- freestanding anatase-phase (I41/amd) TiO$_{2}$ nanosheet with (101) faces and 6 cation layers, 2×1 cell, bare, doped with 2 Ga for Ti and 1 O vacancy per 39 Å² cell, dopants in the second cation layer: PBEsol on r2SCAN+rVV10 geometries (remark: not checked against measurements) solution energy (taking up β-Ga2O3 and giving off rutile TiO2) 0.888 eV per Ga, change in vacuum-level offset upon doping (face nearer the dopants minus far face) -0.08 eV
- the reaction MoI4* + H* → MoI3* + HI* on Mo(110) precovered with 10.7 H per nm², 1.12 nm² cell: harmonic transition-state theory on rev-vdW-DF2 (remark: this method missed its lab check on clean surfaces' barriers; it may split as it lands; the barrier may be too high, as the path starts above the reactants' lowest state; close to its periodic image, so may depend on the cell's size; only an estimate, as no saddle converged; may be too fast, as any rise to the separated fragments isn't counted) log10 of the forward rate constant in site⁻¹ s⁻¹ at 200 °C and unit coverages -12.5, log10 of the forward rate constant in site⁻¹ s⁻¹ at 300 °C and unit coverages -8.0, log10 of the forward rate constant in site⁻¹ s⁻¹ at 400 °C and unit coverages -4.8
- a free-standing (100) film of 4 cation layers cut from polar orthorhombic (Pca21) HfO2, polar axis c, with 2 H2O taken up on each face per 25 Å² cell: LDA on r2SCAN+rVV10 geometries (remark: the same calculation in r2SCAN+rVV10 missed its lab check) surface energy per unit area (mean of both faces, relative to the crystal and free H2O at 0 K) -0.48 J m-2
- MoCl$_{5}$ adsorbed on bare Ti-terminated TiN(111), coverage 1.08 per nm², intact: r2SCAN+rVV10 (remark: may include a change of the slab's magnetic state; the slab's magnetism is unchecked; the slab's magnetism is probably much exaggerated; at best metastable, as a reacted form is lower in r2SCAN+rVV10) shortest Mo-Ti bond length between adsorbate and surface 2.52 angstrom, shortest Cl-Ti bond length between adsorbate and surface 2.44 angstrom, largest change in Mo-Cl bond length on adsorption 0.284 angstrom
- amorphous In-Ga-Zn oxide (In:Ga:Zn = 5:1:3), In atom (neighbours O at 2.05, 2.13, 2.15, 2.17 and 2.38 Å; nearest metal Zn at 2.79 Å; 3.98 Å from the defect) at interstitial H (charge +1; as a hydroxyl; nearest metals Zn at 2.4 Å, Zn at 2.5 Å, Zn at 2.5 Å, In at 2.6 Å and In at 2.7 Å): r²SCAN (remark: not checked against measurements; a learned potential made the glass; the structure isn't a minimum in HSE06; includes a lasting rearrangement of the glass; without the cell's charged background, about 0.2 eV higher per unit of positive charge; with the core hole its sign may differ) initial-state In 1s core-level binding energy shift relative to the In average in the defect-free film 0.31 eV, initial-state ΔBE(In 1s) vs. the same atom without the defect 0.25 eV
- gaseous WF6(NMe3), name: hexafluoro(trimethylamine)tungsten: G0W0@ωB97X-D3(BJ)//ωB97X-D3(BJ) (remark: not checked against measurements) vertical ionization energy from occupied level 13 (counted from the HOMO, degenerate levels as one) 16.9 eV, vertical ionization energy from occupied level 14 (counted from the HOMO, degenerate levels as one) 17.5 eV, vertical ionization energy from occupied level 15 (counted from the HOMO, degenerate levels as one) 17.6 eV, vertical ionization energy from occupied level 16 (counted from the HOMO, degenerate levels as one) 18.1 eV, vertical ionization energy from occupied level 17 (counted from the HOMO, degenerate levels as one) 18.3 eV, vertical ionization energy from occupied level 18 (counted from the HOMO, degenerate levels as one) 21.1 eV
- InN (space group P6_3mc) doped with 4.5×10²⁰ cm⁻³ of O replacing 1.39% of the N atoms, periodic array of neutral dopants, at the undoped r2SCAN lattice, no spin-orbit coupling: TASK on r2SCAN geometries (remark: the same calculation in HSE06 missed its lab check) c-axis electron conductivity mass of the pristine host under equivalent rigid-band n-type doping 0.288 mₑ, Drude effective mass transverse to the c axis of the dopant-free host with the same number of electrons in rigid bands 0.318 mₑ
- Zn_3 cluster on the clean TaC(100) surface, lowest flat-lying form: r2SCAN+rVV10 d$_{min}$(Zn-Zn) in the cluster 2.43 angstrom, shortest distance to a surface C atom 2.07 angstrom, net atomic charge summed over the cluster, Bader method 0.31 e, m$_{s}$ of the cluster (Hirshfeld, net) 0.0 μ_B, cluster adhesion energy referenced to the unrelaxed gas-phase cluster in its supported shape (positive means bound) 3.67 eV
- amorphous In-Ga-Zn-O (In:Ga:Zn = 1:4:1), O atom (bonded to 2 Ga and 1 Zn; 2.62 Å from the defect) at an O vacancy holding two H (charge 0; as two H on metals; the missing O was bonded to 2 Ga and 1 Zn; nearest metals Ga at 1.8 Å, Ga at 2.4 Å, Zn at 2.6 Å, Ga at 3.0 Å and Ga at 3.6 Å): r²SCAN (remark: not checked against measurements; a learned potential made the glass; includes a lasting rearrangement of the glass; with the core hole its sign may differ) initial-state O 1s core-level binding energy shift relative to the O average in the defect-free film 0.10 eV, initial-state ΔBE(O 1s) vs. the same atom without the defect 0.52 eV
- clean 2×2-reconstructed AlN(000$\bar{1}$) with aluminum adatoms, reaction AlCl3(g) → AlCl2* + Cl* (dissociative adsorption; AlCl2 goes to the N rest atom and Cl to the Al adatom) at an adatom and the nearest rest atom (bare Al and bare N), 1.00 nm² cell: HSE06-D3(BJ)//r2SCAN+rVV10 (remark: its k-points omit Γ, so the gap may be too wide) calculated E$_{LUMO}$ − E$_{HOMO}$ of the thin slab before the step (surface states counted) 2.32 eV, energy of the slab's highest occupied state with respect to vacuum prior to reaction -4.70 eV, position of the initial slab's lowest empty electronic state relative to E$_{vac}$ -2.38 eV, calculated gap between the highest occupied and lowest unoccupied levels of the thin slab at the transition state (surface states included) 2.94 eV, calculated HOMO–LUMO gap of the thin slab with adsorbed reaction products (including surface states) 3.88 eV
- aqueous cleavage of the Si-H bond of Si-H on the dimer of a nine-atom cage cut from Si(100) and capped with H (a cluster model of silicon) by acid hydrolysis with H3O⁺, 3 further explicit waters, etchant at 1 mol/L, direct path with no adduct: PBE0-D3(BJ)/SMD//B3LYP-D4 (remark: this method missed its lab check; the change with temperature is unreliable; probably too high, as the hydronium must stay beside the bond) base-10 logarithm of the per-bond Eyring rate in s⁻¹ at 80 °C and an etchant concentration of 1 mol L⁻¹ -12.9, base-10 logarithm of the per-bond Eyring rate in s⁻¹ at 160 °C and an etchant concentration of 1 mol L⁻¹ -9.9
- Al6 Re1 (Cmcm, orthorhombic), $\mathrm{N_{i}}$-$\mathrm{V_{Al}}$ complex, vacancy on the 8e Al site, in a hole beside the vacant site: LAK + defect scattering theory (remark: not checked against measurements; only the initial slope, as a whole at.% may add far less; another form may be the real one) Δρ$_{0}$,avg/c in the dilute limit 95.6 μΩ cm per at.%
- N on O's site with added F near the interface of amorphous HfO2 on amorphous In2O3, 0.6 Å into the amorphous In2O3 from interface 1: r²SCAN (remark: one site in one model; includes a wider rearrangement of the stack; the defect moves or rebonds away from this site; an unsure charge correction; its depth differs with its charge; not checked against measurements) E$_{bind}$ of F (isolated-atom reference, positive = stable against loss of the atom), same charge +4 with and without the atom 4.79 eV, E$_{bind}$ of F (isolated-atom reference, positive = stable against loss of the atom), same charge +3 with and without the atom 4.58 eV
- chlorine incorporated in place of oxygen in an amorphous Ga-Zn-O network (Ga-to-Zn ratio of 1 to 2), charge +1, as a chloride ion, with Cl bonded to Zn at 2.27 Å, Zn at 2.42 Å, Zn at 2.58 Å: r²SCAN (remark: a learned potential made the glass) highest harmonic LVM wavenumber of the defect in a rigid host 262 cm-1, net charge on that Cl (Bader partitioning) -0.64 e
- amorphous Si$_{3}$N$_{4}$ terminated with 4.3 F atoms and 4.3 NH groups per nm², etch step (*N)SiF3 + CF4(g) → *N(CF3) + SiF4(g) (CF4 breaking the last Si-N back bond; once the site has reacted with 2 HF), at the Si that starts bonded to F at 1.57, F at 1.58, F at 1.58 and N at 1.67 Å, whose 1.67 Å bond breaks, 1.16 nm² cell: r2SCAN+rVV10 (remark: one patch of a glass that a learned potential made; one site of one small amorphous model; the surface is metastable, as it has a lower form) ZPE correction to the reactant adsorption energy 0.01 eV
- orthorhombic (Pca2_1) Hf$_{0.5}$Zr$_{0.5}$O$_{2}$(001) ferroelectric capacitor with Ti-terminated TiN(111) electrodes at zero bias, 8 cation planes thick, ordered alloy, rock-salt TiN strained to fit the film, abrupt single-domain model, polarization counted from cubic fluorite, with Sc in place of all the outermost cations and 1/2 O removed for each outermost cation at its top interface, polarized away from the top interface: PBEsol on r2SCAN+rVV10 geometries (remark: not checked against measurements; the film became distorted at an interface) E$_{⊥}$ in the film (normal to the film plane, negative if opposing P) -8.5 MV/cm